Calculated properties

According to rVV10, a sheet of Mn₂SSe₂ (two monolayers stacked with a 180° twist, selenium above sulfur) has an E_vac − E_F of 5.43 eV.

At the DFT (PBEsol) level, NbMoAs₂ (space group No. 44) (SL with (m, n) = (1, 1)) shows a calculated VBM–CBM gap of 0.00 eV.

According to PET-OMat-S (machine-learned potential), CoPdGe₂ (space group No. 14) (SL with (m, n) = (2, 2)) has a volume of 14.8 Å³/atom.

According to vdW-DF-C09, CdSiAsP (space group No. 81) (SL with (m, n) = (2, 2)) has a hole conductivity effective mass (directional harmonic mean) of 0.211 m₀.